LDA+U predicts that TiCl2 (space group Cm) has a calculated band-gap energy of 0.7 eV.
HSE06@PBE predicts that the (10-10) surface of ZnTe (space group P63mc) (3.7 Å film) has a calculated band-gap energy of 2.8 eV. In experiments on bulk ZnTe (F-43m), the band gap is 2.2 eV (approximate).
r²SCAN+rVV10 gives BiSn<sub>2</sub>SbSe<sub>6</sub> (space group R3) (remark: doubtful: the gap is so narrow that the bands may be crossed or inverted) a calculated band-gap energy of 0.1 eV.
HSE06 hybrid DFT predicts that CdPb<sub>4</sub>Te<sub>5</sub> (space group C2/m) has a calculated band-gap energy of 0.9 eV.
MS0 gives SnBaO<sub>2</sub> (space group Pmmn) a calculated band-gap energy of 1.5 eV.
rSCAN predicts that MoNbW<sub>4</sub>Ge<sub>4</sub>Si<sub>8</sub> (space group Amm2) has a calculated band-gap energy of 0.0 eV.
HSE06 hybrid DFT gives the (10-11) face of ilmenite-type sodium manganese trichloride (t<sub>film</sub> = 10.8 Å) a calculated band-gap energy of 4.9 eV.
r2SCAN meta-GGA predicts that Sr2PtPd3Al4 (space group P-4m2) has a calculated band-gap energy of 0.0 eV.
HSE06 hybrid DFT predicts that monoclinic YbHO<sub>2</sub> (remark: 4f levels left out) has a calculated band-gap energy of 5.8 eV.
HSEsol predicts that the (110) face of Pd<sub>2</sub>Pt<sub>3</sub> (space group I4/mmm) (t<sub>film</sub> = 3.9 Å) has a calculated band-gap energy of 0.0 eV.
HISS gives the (100) face of Al<sub>2</sub>InP<sub>2</sub>As (space group I-4m2) (t<sub>film</sub> = 8.0 Å) a calculated band-gap energy of 2.2 eV.
HSE12s predicts that the (010) face of CrNb<sub>5</sub> (space group Cmmm) (t<sub>film</sub> = 13.4 Å) has a calculated band-gap energy of 0.0 eV.
rVV10 gives ordered GaSe<sub>0.75</sub>S<sub>0.25</sub> (space group Pmc2<sub>1</sub>) a calculated band-gap energy of 0.6 eV.
HSE06 hybrid DFT gives the (11-20) face of InTi<sub>2</sub>N (space group R-3m) (t<sub>film</sub> = 7.7 Å) a calculated band-gap energy of 0.0 eV. As measured, bulk InTi2N (Cr2AlC type, P63/mmc) has a band gap of 0 eV (a metal, no gap).
HSE06 hybrid DFT predicts that the (010) surface of LaAs2 (space group P21/c) (13.7 Å film) has a calculated band-gap energy of 0.0 eV.
HSE06 hybrid DFT gives a (001) thin film of Ga<sub>2</sub>AuBa (thickness: approx. 14 Å, indexing: ordered cell) a calculated band-gap energy of 0.0 eV.
r2SCAN meta-GGA gives the (010) surface of Mg2Zn2S3Te (space group Cm) (10.0 Å film) a calculated band-gap energy of 3.0 eV.
DFT (PBEsol) predicts that InGaO3 (space group P61) has a calculated band-gap energy of 2.0 eV. Experimentally, InGaO3 (β-Ga2O3 type, C2/m) has a band gap of 3.3 eV (approximate).
HSE06 hybrid DFT gives the (110) face of SnAu<sub>4</sub>Y (space group P4/mmm) (t<sub>film</sub> = 10.3 Å) a calculated band-gap energy of 0.0 eV.
HSE06 hybrid DFT gives the (11-20) face of InCu<sub>2</sub>Ag<sub>2</sub> (space group R-3m) (t<sub>film</sub> = 10.1 Å) a calculated band-gap energy of 0.0 eV.
DFT-LDA gives a sheet of Na2PtI6 (space group R-3) (1 layer) a calculated band-gap energy of 1.4 eV.
HSE06 hybrid DFT gives Hg<sub>2</sub>Cd<sub>2</sub>SrBa (space group Imm2) a calculated band-gap energy of 0.0 eV.
r2SCAN meta-GGA gives Ag3AsSe4 (space group Pmn21) a calculated band-gap energy of 0.3 eV.
DFT (PBEsol) predicts that Al<sub>7</sub>NiCo<sub>4</sub>Pt<sub>2</sub> (space group Pm) has a calculated band-gap energy of 0.0 eV.